crystal & symmetry & theory & heat of formation [eV atom⁻¹] \\
\hline
LaRhGe2 & Cmcm & r2SCAN meta-GGA & -0.93 \\